Task: estimate the PBEsol ΔSCF on r²SCAN+rVV10 geometries result for a surface Co atom (bonded to 9 Co, and to C of the adsorbate; 0.1 Å above the adsorbate-free surface's top heavy atom; one of 3 alike) beside the adsorbed product of the step Mo(CO)6 → Mo(CO)5* + CO* on bare Co(0001) (coverage 1.19 per nm²) (remark: its lab check passed, but had no case like this; the product may have lower forms; about the mean of a spin-split line).
Answer: Co 2p3/2 relative binding energy (substrate line set to zero) -0.16 eV